First-principles data

When Ba2ZrTiO6 [I4mm] (on the lattice of Pb2ZrTiO6) is calculated with PBE, the computed smallest direct gap is 2.194 eV.
We ran LDA (VWN) on Ca3O2Se [P-3m1, trigonal] and found that its computed band gap is 1.17 eV.
When Na2KInF6 [Fm-3m, cubic] is calculated with LDA (remark: doubtful: it includes the strain energy of another functional's geometry), the formation energy is -2.82 eV per atom.
When Y6Mn14Fe9 [Fm-3m] is calculated with PBE, the volume is 14.6 Å³ per atom.
When Mn10Fe2InGa3 [Pm, monoclinic] is calculated with PBE, the largest spin moment on one atom is 2.750 μB.
We ran LAK on Ru11Co [Pmm2, orthorhombic] and found that its density of states within about 0.4 eV of the Fermi level is 0.873 states/eV per atom, its spin polarisation near the Fermi level is 0.51 % and its largest spin moment on one atom is 1.961 μB.
We ran PBE on elpasolite K2NaAlF6 (+2% biaxial strain in the (111) plane, other dimensions held) and found that its energy relative to the unstrained cell is 3.495 meV/atom and its mean in-plane stress, positive in tension is 1.835 GPa.
When ordered Zr0.25Ti0.75O2 [Cm, monoclinic] (-3% biaxial strain in the (100) plane, other dimensions held) is calculated with PBE (remark: doubtful), the hole mass (harmonic mean over directions) is 2.417 m_e.
We ran r2SCAN+D3(BJ) on HfZr2TaSe8 [C2/m, monoclinic] (+1.2% shear strain between [001] and [010]) and found that its mean distance to the nearest neighbour is 2.645 Å, its shortest distance from Zr to its first shell of neighbours is 2.668 Å and its longest distance from Zr to its first shell of neighbours is 2.676 Å.
When body-centered cubic Sr is calculated with r2SCAN, the density of states within about 0.2 eV of the Fermi level is 1.199 states/eV per atom.
When HfPtS4 [P3m1, trigonal] (on the lattice of HfSnS4) is calculated with rev-vdW-DF2, the shear modulus (Hill average) is 18.73 GPa, the Young's modulus (Hill average) is 44.43 GPa, the elastic constant C11 is 134.8 GPa, the elastic constant C12 is 26.61 GPa and the elastic constant C13 is 2.17 GPa.
When VTaNbC3 [P3m1, trigonal] is calculated with PET-OMat-S (machine-learned potential), the volume is 10.6 Å³ per atom.
We ran r2SCAN on LiBiGe2O6 [P4/mmm] and found that its volume is 10.5 Å³ per atom.
When MoW2 [P-3m1, trigonal] is calculated with PBEsol, the volume is 15.6 Å³ per atom.
We ran PBEsol on tetragonal HfO2 (-1% biaxial strain in the (001) plane) and found that its electron effective mass is 0.82 electron masses.
We ran PBE on AlB3N2P2 [R3m, rhombohedral] (at 3 GPa) and found that its computed smallest direct gap is 1.109 eV.